Task: estimate the ωB97X-D3(BJ) result for the transition state of the gas-phase abstraction Mo(PhMe)2 + H → Mo(cyclo[C(CH2)CHCHCHCHCH])(PhMe) + H2 (on the doublet potential energy surface).
Answer: modulus of the imaginary frequency ω‡ 1464 cm⁻¹, total Hirshfeld charge of the reactant 1 fragment 0.03 e and spin density summed over the first reactant's atoms 0.56